Calculated properties

[r2SCAN+rVV10] hexagonal strontium nickelate (P6_3/mmc, no. 194): theoretical density = 5.52 g/cm³, E_hull (compound itself excluded from the hull) = 15 meV/atom, energy of cohesion = 5.05 eV per atom
[DFT (r2SCAN)] Be3CdPo4 (I-42m): magnetization M = 0.00 μB per atom
[DFT (r2SCAN)] scandium monocarbide(111) surface (Pnma, no. 62): vacuum work function = 2.99 eV
[DFT (r2SCAN)] mäkinenite (nickel monoselenide), (11-20) facet: vacuum work function = 5.12 eV
[r2SCAN+rVV10] LaOs2B2 (Fddd, no. 70): magnetization M = 0.00 μB per atom
[DFT (r2SCAN)] TbNi4B(10-11) surface (P6/mmm, no. 191), nonmagnetic calculation: γ_surf = 2.16 J m-2
[DFT (r2SCAN)] Ag8Ru8O27 (C222): volume = 12.0 Å³ per atom
[the study of adsorption in HSE06 (starting from r2SCAN's structures)] AgScZrTiTe6 (P312), (0001) surface: HSE06 adsorption energy of CO = -0.58 eV
[r2SCAN+rVV10] ordered Cs0.5Rb0.5Ni9In8Sb2 (R3m, no. 160) (remark: the magnetic order is undecided): largest atom-resolved magnetic moment = 0.14 μ_B, magnetisation μ0M = 0.01 T, magnitude of the spin polarization at the Fermi level = 6 %, energy gain of the FM state over the most stable alternative spin configuration = 1 meV per magnetic atom
[DFT (r2SCAN)] Hf4Sn2N3(0001) surface (P-3m1, no. 164): vacuum work function = 4.95 eV
[DFT (r2SCAN)] Hf2SnO5 (P21/c): E_f = -3.18 eV per atom
[evGW0 from r2SCAN] In3RhO6 (Ia-3): evGW0 direct band gap = 2.19 eV
[DFT (r2SCAN)] OsSi2P4 (Cm, no. 8): bulk modulus B = 151 GPa
[DFT (r2SCAN)] Hf3Cu4Sn4 (Cm): theoretical density = 9.21 g/cm³, E_hull (compound itself excluded from the hull) = 20 meV/atom, energy of cohesion = 4.56 eV per atom, DOS(EF) = 0.12 per eV per atom
[hybrid DFT (HSE06)] BiSbClF7 (P-1): volume = 17.4 Å³ per atom
[DFT (r2SCAN)] TlIn2GaO5 (Pnma, no. 62): theoretical density = 7.52 g/cm³, energy of cohesion = 4.35 eV per atom
[r2SCAN+rVV10] GaTi2VO8 (Pc): G-modulus = 70 GPa, elastic modulus = 190 GPa
[DFT (r2SCAN)] Ba3La2GeS4 (Cm, no. 8): E_f = -2.07 eV per atom
[r2SCAN+rVV10] matlockite-type neodymium oxide chloride, face: (0 0 1): area fraction of {001} facets in the Wulff shape = 47 %
[DFT (r2SCAN)] Fe5ZnB2 (I4/mcm, no. 140): volume = 10.2 Å³ per atom
[DFT (r2SCAN)] TaPt5Be(001) surface (P4/mmm, no. 123): vacuum work function = 5.09 eV
[DFT (r2SCAN)] Ca3Ga2V3O12 (Ia-3d): volume = 11.8 Å³ per atom
[band alignment in G0W0 (on r2SCAN's bands)] K2NaBiO4(10-1) surface (P2/c, no. 13), against: water: IP (G0W0) = 5.93 eV, EA (G0W0) = 2.66 eV, G0W0 driving force for photocatalytic hydrogen evolution at pH 7 = 1.37 eV, G0W0 driving force for oxygen evolution at pH 7 = 0.67 eV, min(HER margin, OER margin) at pH = 7 (G0W0, lowest-energy facet) = 0.67 eV
[the study of doping limits (r2SCAN, against HSE06's band edges)] chalcopyrite zinc silicon diphosphide (I-42d, no. 122): EF − EV at the p-type doping limit = -0.07 eV, n-type Fermi-level pinning position below the conduction band edge = -0.07 eV
[RPBE] CeCo3B2(10-11) surface (P6/mmm, no. 191) (remark: on (10−11), next to B, Ce and Co): RPBE energy barrier for N2 dissociation from the molecularly adsorbed state = 0.12 eV, dissociative chemisorption energy of N2 with fragments on neighbouring sites at the RPBE level = -2.23 eV
[r2SCAN+rVV10] Zn38PtGeTe40 (Pm, no. 6): theoretical density = 5.79 g/cm³, E_hull (compound itself excluded from the hull) = 39 meV/atom, energy of cohesion = 2.67 eV per atom
[DFT (r2SCAN)] BiRuS (P2_1/c, no. 14): calculated energy band gap = 0.48 eV
[DFT (PBEsol)] Cs2RbCuWSeS4 (P2_1/m, no. 11): calculated energy band gap = 0.72 eV
[DFT (r2SCAN)] Ba4MgAu5 (P2_1/m, no. 11): volume = 31.0 Å³ per atom
[DFT (r2SCAN)] OsIrSiP7 (Pc, no. 7): bulk modulus B = 169 GPa
[r2SCAN+rVV10] Ba3AlBi3(203) surface (Cmce, no. 64): γ_surf = 0.53 J m-2
[DFT (r2SCAN)] Lu2Ru (I4/mmm, no. 139): magnetization M = 0.00 μB per atom